First-principles data

(11$\bar{2}$0)-oriented Co$_3$AgCu$_2$ surface [P3m1, no. 156], 5.1 Å film
functional: optB88-vdW
work function: 4.21 eV

MgLa2Y [I-4m2], (100) surface, 12.3 Å film
functional: HSE06
work function: 2.88 eV

MgY2Cu2 [P4/mbm], (100) surface, 3.8 Å film
functional: HISS+SOC
work function: 3.02 eV

(110)-oriented Hf$_5$CoZn$_4$ surface [P4/mmm, no. 123], 9.1 Å film
functional: r2SCAN+rVV10
work function: 4.38 eV

CuGeO3, neutral Cu vacancy in a sheet, 30-atom cell
functional: r2SCAN
remark: not the ground state; doubtful
work function: 7.07 eV

(001)-oriented WGe$_2$ surface [Pnma, no. 62], 8.5 Å film
functional: r2SCAN
work function: 4.13 eV

W5Mo4 [I4/mmm], (110) surface, 13.3 Å film
functional: HSE06
work function: 4.68 eV

(11$\bar{2}$0)-oriented HfZr$_2$NbN$_4$ surface [R$\bar{3}$m, no. 166], 4.8 Å film
functional: HSE06
work function: 3.22 eV

Nb2Fe [I4/mcm], (100) surface, 6.0 Å film
functional: PBEsol
work function: 3.47 eV

(11$\bar{2}$0)-oriented FeCo$_2$Ni$_4$ surface [R3m, no. 160], 6.1 Å film
functional: r2SCAN
work function: 4.30 eV

Cu2Al [P-3m1], (10-10) surface, 10.7 Å film
functional: HSE06
work function: 4.46 eV

(100)-oriented SrRhNiGa$_2$ surface [I$\bar{4}$m2, no. 119], 6.2 Å film
functional: vdW-DF3-opt2
work function: 3.80 eV

(010)-oriented ZrIrGa$_2$ surface [Cmcm, no. 63], 9.7 Å film
functional: r2SCAN+rVV10
work function: 3.96 eV

Mg3Ag2Ga9 [C2/m], (100) surface, 12.0 Å film
functional: r2SCAN+SOC
work function: 4.01 eV

Cu$_2$MoCl$_6$, two-dimensional (2D) nanosheet
functional: WC
work function: 5.75 eV

YPd6Zn5, (010) film, about 12 Å thick ({110} on the underlying tetragonal axes), with Ni for the outermost Pd
functional: PBEsol
work function: 4.47 eV